Within DFT (PBE), La2WMoN6 (Pmm2) (-1.2% uniaxial strain along [010]) is found to have a calculated E_gap of 0.0 eV.